Task: estimate the r²SCAN+rVV10 result for Sr2P (No. 164).
Answer: energy per unit area required to peel a layer from the bulk 44.6 meV Å⁻², exfoliation energy per atom 253 meV/atom, interlayer binding energy for an energetically more favourable stacking 45.5 meV Å⁻², single-layer electronic density of states at the Fermi energy 0.91 per eV per atom and Φ_monolayer 3.21 eV

Q: What does HSE06 give for a random alloy of Sr4Hf1.429Ti1.571O10 (No. 139)?
A: The theoretical band gap including spin-orbit coupling is 3.94 eV, the theoretical direct gap Eg^dir is 4.24 eV and the theoretical bowing parameter b of the energy gap is 1.31 eV.

Q: What does r²SCAN with HSE06 band edges give for V_{S} in ZnCd3S4 (No. 215) (at the chemical potential limit most favorable to the defect)?
A: The E_form at the VBM (q = +2) is -1.23 eV, the E_form at the VBM (q = +1) is 0.46 eV, the E_form at the VBM (q = 0) is 1.17 eV, the E_form at the VBM (q = -1) is 4.11 eV and the E_form at the VBM (q = -2) is 6.83 eV.

Task: estimate the r2SCAN result for the (101) face of SnPt5P (No. 123) (outermost layer Pt, subsurface Pt and SnP).
Answer: vacuum work function 4.74 eV

Task: estimate the r²SCAN with HSE06 band edges result for V vacancy in tetragonal scheelite BiVO4 (I41/a) (in the growth that favours it most).
Answer: E_form at the VBM (q = +2) 2.45 eV, E_form at the VBM (q = 0) 5.26 eV, E_form at the VBM (q = -1) 6.49 eV, E_form at the VBM (q = -2) 8.26 eV, E_form at the VBM (q = -3) 9.95 eV and E_form at the VBM (q = -5) 12.41 eV

Q: What does r2SCAN give for the (101) surface of SmCu2Ge2 (I4/mmm) (ending in Sm over Cu and, on the other side, ending in Cu over Ge)?
A: The average surface formation energy is 1.50 J/m2 and the directionally averaged mean tensile surface stress f is 0.8 N/m.

Q: What does HSE06 give for Cl_{S}–Cl_{S} in zinc blende ZnS?
A: The defect magnetic moment μ in the q = +2 state is 0 μ_B.

Task: estimate the r²SCAN+U+rVV10 result for CaCo4Te4O12Cl2 (No. 15).
Answer: distance between the nearest tellurium and oxygen atoms 1.87 Å, distance between the nearest cobalt and oxygen atoms 1.99 Å, distance between the nearest calcium and oxygen atoms 2.31 Å and distance between the nearest cobalt and chlorine atoms 2.47 Å

Task: estimate the r²SCAN with HSE06 band edges result for F on S's site in CuSCN (P63mc) (in equilibrium with the phases into which the crystal would decompose) (remark: further charges may be stable).
Answer: formation energy with the Fermi level at midgap 0.27 eV

Q: What does r²SCAN with HSE06 band edges give for V_{Ge} in BeAg2GeSe4 (No. 82) (remark: further charges may be stable)?
A: The charge-state transition level (2−/1−) referenced to the VBM is 1.19 eV, the charge-state transition level (2−/1−) under the CBM is 0.51 eV, the charge-state transition level (3−/2−) referenced to the VBM is 1.44 eV and the charge-state transition level (3−/2−) under the CBM is 0.26 eV.

Q: What does HSE06 give for Te_{Ge} in MgGeTe2 (No. 166) (remark: further charges may be stable)?
A: The charge-state transition level (0/2+) referenced to the VBM is 0.11 eV and the charge-state transition level (0/2+) under the CBM is 0.52 eV.

Task: estimate the r²SCAN+rVV10 result for PbCaBr4 (No. 12).
Answer: monolayer E_vac − E_VBM 7.20 eV, 1L electron affinity 3.40 eV, layer height h from lowest to highest nucleus 3.29 Å, relaxation strain of the exfoliated layer -0.2 %, bulk interlayer spacing 6.25 Å and distance of closest approach between atoms of different layers 3.84 Å